Computed values

CaTa2O6 (P4/mmm) / HSE06 hybrid DFT / theoretical lowest direct bandgap: 4.224 eV
KCdClBr2 (P2_1/m) / r2SCAN meta-GGA / theoretical lowest direct bandgap: 3.738 eV
BaCuBSe3 (C2/m), at 2 GPa / MS1 / theoretical lowest direct bandgap: 1.046 eV
Cs2SnCl2I2 (I4/mmm), -0.8% biaxial strain in the (100) plane / HISS+SOC / theoretical lowest direct bandgap: 2.072 eV / ΔE vs. the undeformed cell: 0.560 meV per atom / half-trace of the in-plane stress tensor (compression negative): -0.267 GPa; vs measured: unstrained Cs2SnCl2I2 (I4/mmm): optical gap 2.62 eV (powder, diffuse reflectance)
Al4AsSb3 (Pmm2) / DFT-LDA / theoretical lowest direct bandgap: 0.779 eV
ZrPt2S2Se4 (C2/m) / r2SCAN+SOC / theoretical lowest direct bandgap: 1.065 eV
magnesium metasilicate (C2/m), +2.4% biaxial strain parallel to (001), zero out-of-plane strain / optB88-vdW / theoretical lowest direct bandgap: 4.244 eV; vs measured: unstrained MgSiO3 (enstatite, Pbca): band gap 8.8 eV (300 K, normal-incidence specular reflectance)
silicon ditelluride (Ibam) / HSE06+D3 / theoretical lowest direct bandgap: 1.263 eV